Calculated properties

## a shorted capacitor of polar (Pca21) Hf0.5Zr0.5O2 (001) between Mo(110) electrodes, 8 cation planes thick, ordered alloy, bcc Mo strained to fit the film, abrupt single-domain model, polarization counted from cubic fluorite, with Nb in place of the metal of the electrode's first plane at its top interface
LDA on r²SCAN+rVV10 geometries results
remark: not checked against measurements; such voltages were far off in lab checks, mostly with the wrong sign
internal bias voltage at zero displacement field (top minus bottom electron barrier height): -0.42 V

## short-circuited W(110)/Hf$_{0.5}$Zr$_{0.5}$O$_{2}$(001)/W(110) capacitor with a polar Pca2_1 film, 8 cation planes thick, ordered alloy, bcc W strained to fit the film, single domain, polarization counted from cubic fluorite, with Ge in place of all the outermost cations at its top interface
LDA on r²SCAN+rVV10 geometries results
remark: not checked against measurements; an interface reacted; such voltages were far off in lab checks, mostly with the wrong sign
internal bias voltage at zero displacement field (top minus bottom electron barrier height): 0.35 V